First-principles data

r²SCAN gives La substituting for Y in Y2FePt3Si4 in C222 (1 in 6) a cell length a of 5.781 Å, a lattice parameter b of 5.786 Å, a c lattice constant of 9.995 Å, an average of the 16 shortest interatomic distances from the doping site of 3.207 Å and a relative change in mean atomic volume of 1.196 %. vdW-DF-cx predicts that the point defect Sb(Se) (3-fold site) in Cd1 Pb1 Se2 in R3m (1-in-14 replacement) (remark: doubtful: the moment doesn't fit the electron count, so bands are partly filled on this k-mesh) has a net spin magnetization integrated over the cell of 0.782 μ_B and a largest local magnetic moment (spin contribution) of 0.368 μ_B. HSE gives Ni substituting for Al (site 3 of 3) in Ag4Al3 in I4mm (1 in 15) a substitutional energy of -1.24 eV. OFR2 gives La2Y3PdPt in P-1 an average DOS within approximately ±0.4 eV of the Fermi level of 1.165 states/eV per atom.